Nb3V2Cr (Cmmm) by LDA (VWN) (remark: doubtful: it includes the strain energy of another functional's geometry) => energy of mixing from V5Cr and Nb5Cr in the Cmmm structure 36.02 meV/atom